Simulation summary

Crystal  Space group  System  Theory  Remark  Result
gas-phase reaction MoCl5(OSiMe3) → MoCl5 + OSiMe3  -  -  r²SCAN-D4//PBE0-D3(BJ)  not checked against measurements  reaction enthalpy for bond cleavage at 298 K 266.6 kJ/mol
beta-Ga2O3  C2/m  P on O's site, on the 4i site with 3 Ga neighbours at a mean 1.87 Å, with the pure elements as reservoirs  rev-vdW-DF2 with HSE06 band edges  not checked against measurements  formation energy with the Fermi level at midgap 4.94 eV; most stable charge state with the Fermi level at midgap 1 e